HfTi2Hg4(001) surface in I4/mmm, No. 139, slab: large
functional: r2SCAN meta-GGA
hydrogen adsorption energy calculated with the r²SCAN functional: 0.32 eV
r²SCAN adsorption energy of OH: 0.29 eV
ΔE(H*) − ΔE(OH*) computed with r2SCAN: 0.03 eV

LiCo2Al in I4/mmm, No. 139
functional: r2SCAN meta-GGA
crystallographic density Dx: 5.39 g/cm³
energy above the convex hull of competing phases: 198 meV atom⁻¹
cohesion energy: 3.73 eV atom⁻¹
electronic density of states at the Fermi level N(EF): 0.26 per eV per atom

Cs3LuAs2(010) surface in Ibam, No. 72
functional: r2SCAN meta-GGA
IP: 1.55 eV

Mn2Co3Sb4 in P42/m, No. 84
functional: r2SCAN meta-GGA
G-modulus: 25 GPa
elastic modulus: 66 GPa